formula; symmetry; case; method; result
(110)-oriented L10 PtNi surface; -; 9.5 Å film; WC; "density of states within about 0.2 eV of the Fermi energy 1.537 states/eV per atom; spin polarization around the Fermi energy -54.61 %; maximum atom-resolved spin moment 0.843 μ_B"
hexagonal MoHfN2; P-6m2; -; DFT-PBE; "density of states within about 0.2 eV of the Fermi energy 0.636 states/eV per atom; average Fermi velocity 2.794 10⁵ m/s"